At the DFT-HSE06 level, FrMnAtO<sub>6</sub> (P312) shows a computed least direct gap of 2.61 eV and a computed band gap with spin-orbit coupling of 2.58 eV.